## Al2In4SbPAs4 [Cm]
MACE-MPA-0 (machine-learned potential) results
bulk modulus: 58 GPa

## FeCoNi2 [Imm2]
PET-OMat-S (machine-learned potential) results
bulk modulus: 153 GPa

## Mg3SSeTe [Imm2]
BLYP+D3(BJ) results
bulk modulus: 49 GPa

## CdBiI [P21/m]
LDA results
bulk modulus: 21 GPa